Calculated properties

With SevenNet-l3i5 (machine-learned potential), we obtain for HfZr2TiO8 (Cmmm) an energy of formation of -3.26 eV per atom.
With WC, we obtain for HfTiVN3 (P3m1, #156) (remark: doubtful) an energy of formation of -1.87 eV per atom.
Calculations on NiIn3 (Immm, #71) with r2SCAN+rVV10 (remark: doubtful: it includes the strain energy of another functional's geometry) yield an energy of formation of -0.08 eV per atom.
With r2SCAN, we obtain for Au2TeO3 (Pma2, #28) (remark: doubtful: it includes the strain energy of another functional's geometry) an energy of formation of -0.39 eV per atom.
Calculations on SnPTe3 (P21/c, #14) with PBE yield an energy of formation of -0.03 eV per atom.
With PBE+U, we obtain for Ho3GdIr14C6 (P6/mmm, #191) an energy of formation of -0.01 eV per atom.
With PBE+D3(BJ), we obtain for B4N3P (Pmm2) an energy of formation of -0.49 eV per atom.
Calculations on Pb2ZnI6 (P3m1, #156) with rev-vdW-DF2 yield an energy of formation of -0.83 eV per atom.
With LDA, we obtain for Co6TaGeSi (P-6, #174) (remark: doubtful: it includes the strain energy of another functional's geometry) an energy of formation of -0.21 eV per atom.
With PBE, we obtain for Pb2HfTiO6 (Amm2, #38) an energy of formation of -2.46 eV per atom.
Calculations on InGaO3 (R-3) with PBEsol (remark: doubtful: it includes the strain energy of another functional's geometry) yield an energy of formation of -1.79 eV per atom.
Calculations on Sn8SiC (Imm2, #44) with PET-OMAD-S (machine-learned potential) yield an energy of formation of 0.36 eV per atom.
With PET-OMat-S (machine-learned potential), we obtain for Cd2PCl (R3m) an energy of formation of -0.45 eV per atom.
Calculations on MnFeCo3Ni3 (R-3m, #166) with PET-OMat-S (machine-learned potential) yield an energy of formation of -0.03 eV per atom.
With SevenNet-0 (machine-learned potential), we obtain for Be2Zn2S3Se (P3m1, #156) an energy of formation of -0.84 eV per atom.
Calculations on ScAl2As3 (P-6m2, #187) with PBE yield an energy of formation of -0.55 eV per atom.
With SevenNet-0 (machine-learned potential), we obtain for PtNiGeSi (Pm, #6) an energy of formation of -0.51 eV per atom.
With PBEsol, we obtain for La2Mg3Cd5 (Amm2, #38) an energy of formation of -0.18 eV per atom.
With PET-OMat-S (machine-learned potential), we obtain for SrMgAgN (F-43m, #216) an energy of formation of 0.31 eV per atom.
With r2SCAN, we obtain for HfZr2MoSi4 (Pmmm, #47) (remark: doubtful: it includes the strain energy of another functional's geometry) an energy of formation of -0.37 eV per atom.
Calculations on CsTlCl3 (Fm-3m, #225) with LDA yield an energy of formation of -1.62 eV per atom.
Calculations on CdZnSSe (Cm) with LDA (remark: doubtful: it includes the strain energy of another functional's geometry) yield an energy of formation of -0.64 eV per atom.
Calculations on GaBNSb (Pmn21) with MS2 yield an energy of formation of 0.05 eV per atom.
With PBE+D3(BJ), we obtain for NbWS2Se2 (Pm, #6) an energy of formation of -0.86 eV per atom.
Calculations on Cr4MoCAs4 (P3m1, #156) with PET-OMat-S (machine-learned potential) yield an energy of formation of 0.01 eV per atom.
With PET-OMAD-S (machine-learned potential), we obtain for W2TaSi3 (Cm, #8) an energy of formation of -0.32 eV per atom.
Calculations on Y2CoO4 (Cmce, #64) with PBE+U yield an energy of formation of -3.09 eV per atom.
Calculations on Mg2SiO4 (Fd-3m, #227) with PBEsol yield an energy of formation of -2.88 eV per atom. Experimentally, it has a formation enthalpy of -512 kcal/mol, or -3.17 eV/atom (spinel, 298 K).
Calculations on LaPtGe (I41md, #109) with r2SCAN yield an energy of formation of -1.22 eV per atom.
With PBE, we obtain for SnSi7C8 (P3m1, #156) an energy of formation of -0.06 eV per atom.
Calculations on K2ClF (P4/mmm) with PBE yield an energy of formation of -2.26 eV per atom.
Calculations on Ti4NbN5 (I4/m, #87) with vdW-DF-cx (remark: doubtful: it includes the strain energy of another functional's geometry) yield an energy of formation of -2.10 eV per atom.